{"compound": "GaGeTe", "system": "sheet", "method": "HSE", "IP [eV]": 5.34}
{"compound": "monoclinic LiYO2", "space_group": "P21/c", "system": "(010) surface, 15.2 Å film", "method": "GGA-PBE", "IP [eV]": 4.57}
{"compound": "Te₅Se(100) surface", "space_group": "P2, no. 3", "system": "slab thickness = 11.6 Å", "method": "PBEsol+D3(BJ)", "IP [eV]": 4.91}
{"compound": "In₄Te₂SeS", "space_group": "Cm, no. 8", "system": "isolated sheet, 2 monolayers", "method": "LDA", "remark": "doubtful", "IP [eV]": 5.22}